{"formula": "Ra₂CaF₆", "sg": "P3̄", "case": "ion: Ca, by: vacancy, directions: 1", "xc": "r2SCAN+rVV10 (on a learned potential's structures, which DFT didn't relax again where its forces were small, with any size correction from that potential's own relaxations)", "Ca vacancy migration barrier [eV]": 0.52}
{"formula": "Ba₂Ca₂SnSbF", "sg": "Cmcm", "case": "ion: Ca, by: vacancy, directions: 1", "xc": "r2SCAN (on a learned potential's structures, which DFT didn't relax again where its forces were small, with any size correction from that potential's own relaxations)", "Ca vacancy migration barrier [eV]": 0.44}